With DFT-PBEsol, we obtain for Mg2Sc6CO (space group Fm-3m, cubic) (remark: doubtful) an electron-phonon coupling constant λ of 0.394 and an electron mean free path at 300 K of 4.276 nm.